Computed values

Formula  Space group  Case  Functional  Remark  Result
substrate-free 1L 2H-WSe2 containing an intralayer Se interstitial  -  -  r²SCAN+rVV10  the same atoms are lower as another defect; not checked against measurements  binding energy of the free neutral atom to the sheet (positive if bound) -3.41 eV
substrate-free HfO2 film 6 cation layers thick, cut parallel to the (100) plane of the non-polar Pbcn crystal  -  each surface loses 1 O per 30 Å² cell and gains 2 F per O lost, hkl referred to a 4.9 × 5.7 × 5.2 Å cell  one-shot HSE06 on r²SCAN+rVV10 orbitals and geometries  not checked against measurements  surface energy (mean of both faces, relative to the crystal and free HF and H2O at 0 K) 0.47 J/m2; energy relative to the bulk monoclinic (P21/c) phase and free HF and H2O at 0 K 210.9 meV per cation; energy of the crystal that it was cut from relative to the bulk monoclinic (P21/c) phase 65.4 meV per cation; energy change from the bare film (per O replaced by 2 F, taking up HF and giving off H2O, negative if favorable) -2.740 eV; change in ionisation energy from the bare film (from the bulk band edge, mean of both faces) 0.72 eV
IrSi  Pnma  randomly placed Ir vacancies, 12.0 per 100 lattice sites, or 24% of the Ir sites  r²SCAN on PBEsol geometries  a cell changed shape, which a film might not allow  density of states at the Fermi level 0.24 states/(eV atom)
amorphous SiO2 with 4.1 OH per square nanometre, following O-H* + MoO2Br2 → O-MoO2Br* + HBr  -  reaction MoO2Br* + H2 → MoHO2* + HBr, 10 Pa gas pressure, 1.45 nm² cell  transition-state theory on rev-vdW-DF2//r²SCAN+rVV10  not checked against measurements; no saddle was found; one patch of a glass that a learned potential made; the reference surface relaxed to a lower form; the slab has a lower form  log10 of the reaction probability per collision (250 °C) -13.2
step in which adsorbed CHCHCHCHCH and adsorbed O react to give adsorbed CHCHCHCHC and adsorbed OH on Ru(10-11)  -  -  rev-vdW-DF2  this method missed its lab check  activation barrier from the separately adsorbed reactants 1.27 eV
bare amorphous InGaZnO4  -  C atom (bonded to H and 2 C; one of 5 alike) of intact adsorbed aniline, coverage 0.86 per nm²  PBEsol ΔSCF on r²SCAN+rVV10 geometries  its lab check passed, but had no case like this; one small patch, and a learned potential made the glass  core-level C 1s binding energy (from the vacuum level of the adsorbate-free surface, calibrated to one measured line) 290.79 eV
TiAl intermetallic  #123  freestanding (111) thin film (t = 0.92 nm), 4 atomic layers thick, transport along [11-2] at 300 K, indices refer to the four-atom unit cell  PBEsol on rescaled r²SCAN geometries  not checked against measurements; functionals differ widely on its moments  ballistic conductance per width (Fermi level shifted by -0.2 eV) 6.95 G₀/nm; ballistic conductance per width (Fermi level shifted by -0.1 eV) 7.01 G₀/nm; ballistic conductance per width (Fermi level shifted by +0.1 eV) 6.06 G₀/nm; ballistic conductance per width (Fermi level shifted by +0.2 eV) 6.54 G₀/nm
SiMe3(NMe2) adsorbed on Si(100)-(2×1), with one OH and one H on each dimer, and every OH on the same side of the row  -  coverage 0.85 per nm², intact  ωB97M-V//r²SCAN+rVV10  not checked against measurements  adsorption energy (negative if bound) -0.79 eV